formula	space group	case	functional	remark	formation energy [eV]
ordered Ge0.75Si0.25	R-3, no. 148	neutral Ge self-interstitial, 64-atom cell, Si-rich	DFT-PBEsol	doubtful: the cell, or its vacuum, may be too small for this result	2.27
Ba3Sr	Cmcm	neutral Ba vacancy (next to 4 Ba and 4 Sr), 32-atom cell, Sr-rich	optB88-vdW	doubtful: it includes the strain energy of another functional's geometry	0.96
MgZn3Si2O8	C2	neutral O vacancy (site 1 of 4), 28-atom cell, from the pure elements	MACE-MPA-0+D3(BJ) (machine-learned potential)	-	5.95
RuTiO3	R-3, no. 148	neutral C in an interstitial position, 40-atom cell, from the pure elements	DFT-r2SCAN	-	3.95
TaMo3Se4Te4	P1	neutral Te interstitial, 24-atom cell, from the pure elements	rVV10	doubtful: the cells may differ in a second way, such as a distortion that only some of them made, so their differences needn't come from the stated change	2.61
AgCuHgGeSe4	I-4	neutral Se vacancy, 32-atom cell, from the pure elements	DFT-HSE06	doubtful: it includes the strain energy of another functional's geometry	1.58
Sn5RhLa	P4/mmm, no. 123	neutral Sn-site vacancy (12-fold site), 28-atom cell, from the pure elements	DFT-HSE06	doubtful: it includes the strain energy of another functional's geometry	0.26
Ti3Hf3Ge2Si	P31m, no. 157	neutral Ti-site vacancy, 27-atom cell, from the pure elements	r2SCAN+SOC	doubtful: it includes the strain energy of another functional's geometry	3.23
Zn3CdBe3S7	R3m, no. 160	neutral S-site vacancy (site 6 of 7), 42-atom cell, from the pure elements	DFT (LDA)	doubtful: it includes the strain energy of another functional's geometry	1.71
In3Ca7O2	Cmmm, no. 65	neutral In-site vacancy (next to 10 Ca and 2 In), 24-atom cell, from the pure elements	TM	doubtful: it includes the strain energy of another functional's geometry	2.40
ZnC	P-3m1, no. 164	neutral C-site vacancy, 36-atom cell, C-rich	PET-OMAD-S (machine-learned potential)	doubtful: it includes the strain energy of another functional's geometry	6.53
Al3Cu2NiScY2	Amm2, no. 38	neutral antisite Sc on the Y sublattice, 36-atom cell, from the pure elements	r2SCAN+rVV10+SOC	doubtful: it includes the strain energy of another functional's geometry	0.03
Eu2SO6	C2/c	neutral H interstitial, 36-atom cell, from the pure elements	DFT-r2SCAN	-	-1.10
ZnCu7	Fm-3m, no. 225	neutral Zn-site vacancy, 32-atom cell, Cu-rich	vdW-DF	doubtful: it includes the strain energy of another functional's geometry	0.87
gunningite (H2ZnSO5)	-	neutral antisite Zn on the S sublattice, 36-atom cell, from the pure elements	DFT-r2SCAN	-	9.03
Al3Ga3P5Sb	P3m1, no. 156	neutral antisite Al on the Ga sublattice (site 2 of 3), 36-atom cell, from the pure elements	optB88-vdW	doubtful: it includes the strain energy of another functional's geometry	-0.27
AgNiMg2	Fm-3m, no. 225	neutral Mg-site vacancy, 32-atom cell, from the pure elements	DFT-HSE06	doubtful: it includes the strain energy of another functional's geometry	1.97
BiAg5Sc6	Immm, no. 71	neutral Sc-site vacancy (next to 7 Ag, 1 Bi and 6 Sc), 24-atom cell, from the pure elements	r2SCAN+SOC	doubtful: it includes the strain energy of another functional's geometry	1.42
AgSr2LiO4	P4/mmm, no. 123	neutral Sr-site vacancy, 32-atom cell, from the pure elements	MS-PBEl	doubtful: it includes the strain energy of another functional's geometry	8.25
ordered Hf0.5Ti0.5CuGe2	P4mm, no. 99	neutral Ti-site vacancy, 32-atom cell, from the pure elements	DFT-HSE06	doubtful: it includes the strain energy of another functional's geometry	3.27
Ga6P5Sb	P3m1, no. 156	neutral Ga-site vacancy (site 5 of 6), 48-atom cell, from the pure elements	DFT-r2SCAN	doubtful	3.57
ScPdP	Pnma	neutral Pd-on-Sc antisite, 24-atom cell, from the pure elements	DFT-HSE06	doubtful: it includes the strain energy of another functional's geometry	3.46
Al3PtRu2	Cmmm, no. 65	neutral Al-site vacancy (14-fold site), 24-atom cell, from the pure elements	vdW-DF2	doubtful: it includes the strain energy of another functional's geometry	3.15
Mo2W3Nb2	R-3m, no. 166	neutral antisite Mo on the Nb sublattice, 28-atom cell, from the pure elements	PET-MAD-S 1.6 (machine-learned potential)	-	0.21